Computed values

With DFT-HSE06, we obtain for an added Cl atom (bonded to 1 Si at 2.01 Å; 5.5 Å into the amorphous SiO2 from the interface at the Si face (0001) of 4H-SiC) at a Si dangling bond (backed by three O) with added Cl (charge 0; 5.0 Å into the amorphous SiO2 from the interface at the Si face (0001) of 4H-SiC) in a stack of SiO2 on the polar faces of 4H-SiC (remark: one small model of the interface) an intrinsic-atomic-orbital (IAO) charge of Cl (ground state) of -0.27 e.